Calculated properties

Compound & System & Method & Si-Si separation at the saddle point (bond formed in the reaction) [angstrom] & d$_{TS}$(O–Si) of the bond formed in the reaction [angstrom] & d$_{TS}$(Si–O) of the bond cleaved in the reaction [angstrom] & Interatomic Si–Si distance at the TS for a bond that breaks [angstrom] & Minimum possible magnitude of the transition state's imaginary frequency [cm^-1] \\
\hline
Si(100)-2×1:H, with a single H on every dimer atom & reaction Si(nPr)(OMe)3 → Si(nPr)(OMe)2* + OMe* (opening one of the surface's Si-Si bonds; Si(nPr)(OMe)3 = trimethoxy(propyl)silane), 1.18 nm² cell & r²SCAN+rVV10 & 2.85 & 1.79 & 1.79 & 3.39 & 35 \\